Calculated properties

We ran a mean-field microkinetic model on rev-vdW-DF2 (worse than guessing on published processes) on Mo(110) surface under thermal ALD of Mo with Mo(C₆H₆)(CO)₃, O₂ and H₂ supplied in turn (doses: 10 Pa for 2 s then 100 Pa for 10 s then 100 Pa for 10 s, with 5 s purges) (remark: this model missed its lab check; the model has no sink for the precursor's carbon, so any that stays limits growth; saturation is unsure, as dense layers rebuild the surface; unlimited, CVD-like growth from an endless supply of gas, with solid C favoured; the precursor alone deposits more if its residues can form a compound) and found that its net Mo growth per cycle (400 °C) is 56 atoms/nm².